Calculated properties

* wurtzite-derived Mg$_{2}$N$_{3}$P, substitutional Sb on the Mg site, 12.5% Sb doping: DFT (PBEsol) total spin magnetic moment of the cell 1 μB, largest atomic spin magnetic moment 0.174 μB
* Al2SSe2 (space group I41md), As substituting for S, 1 in 6: r2SCAN+rVV10 total spin magnetic moment of the cell 1 μB, largest atomic spin magnetic moment 0.425 μB
* O$_{6}$RhScSr$_{3}$ (space group R$\bar{3}$c), substitutional Mn on the Rh site, 1/4 substitution: r2SCAN+rVV10 total spin magnetic moment of the cell 4 μB, largest atomic spin magnetic moment 3.400 μB
* OTeU (space group P4/nmm), neutral U-site vacancy, calculated in a cell of 24 atoms: HSE06 hybrid DFT total spin magnetic moment of the cell 11.56 μB, largest atomic spin magnetic moment 1.655 μB